According to DFT (r2SCAN), Al on Si's site next to Si on C's site in 4H-SiC (P63mc) (4H polytype, charge +1, on the Si site with 4 C at 1.88 to 1.89 Å and the C site with 4 Si at 1.89 Å, atom: Si with 3 Si at 2.19 to 2.20 Å and 1 Al at 2.47 Å, part of the defect) has a Bader charge of Si (ground state) of -1.21 e.

At the r2SCAN on r2SCAN+rVV10 geometries level, a surface Si atom (bonded to 4 Ni and Si, and to C of the adsorbate; level with the adsorbate-free surface's top heavy atom) beside intact adsorbed CoCp2 on clean NiSi(010) (Pnma setting, b the shortest axis) (adsorbate coverage of 0.89 per nm²) (remark: the thin slab distorts; the surface is metastable, as it has a lower form; partly dissociated, with a bond stretched by over 18%; a bond of the surface opens) shows a Bader charge of Si (ground state) of 0.87 e and a Bader charge of Si (with the core hole, counting its charge) of -0.02 e.

At the r2SCAN on r2SCAN+rVV10 geometries level, a Si atom (bonded to C and 2 Cl, and to 2 O of the surface) of intact adsorbed Si(nPr)Cl3 on hydroxylated monoclinic ZrO2(-111) surface (4.5 bridging OH/nm²) (adsorbate coverage of 0.75 per nm²) (remark: partly dissociated, with a bond stretched by over 18%; at best metastable, as a reacted form is lower; a bond of the surface opens) shows a Bader charge of Si (ground state) of 2.90 e, a Bader charge of Si (with the core hole, counting its charge) of 2.26 e and an adsorbate's gain of Bader electrons with the core hole (which overstates the charge transfer) of 0.42.

At the r2SCAN on r2SCAN+rVV10 geometries level, a surface Si atom (bonded to 3 N, and to Xe of the adsorbate; 0.4 Å below the adsorbate-free surface's top heavy atom) beside reacted XeF2 (split into Xe (on Si) and 2 × F (on Si)) on bare (0001) face of beta-Si3N4 (adsorbate coverage of 0.67 per nm²) (remark: the surface is metastable, as it has a lower form; other products may be lower; less sure, as electrons probably drifted into a level that the hole pulls down) shows a Bader charge of Si (with the core hole, counting its charge) of 2.64 e.

At the DFT (r2SCAN) level, Si on N's site in W2N (I41/amd) shows a Bader charge of Si of -0.22 e, a magnetic moment of Si of 0 μB, a relaxation volume of 13.8 Å³, a shortest Si-W distance of 2.27 Å and a shortest Si-N distance of 2.72 Å.

According to r2SCAN on r2SCAN+rVV10 geometries, a Si atom (in Cl2Si; bonded to 2 Cl, and to 3 O of the surface) of the adsorbed product of the step SiCl3* → SiCl2* + Cl* (earlier: Si2Cl6 dissociates at its bond to SiCl3; SiCl3 = trichlorosilyl) on Al2O3(0001) (α phase, clean surface) (adsorbate coverage of 0.73 per nm²) (remark: the product may have lower forms) has a Bader charge of Si (ground state) of 3.06 e.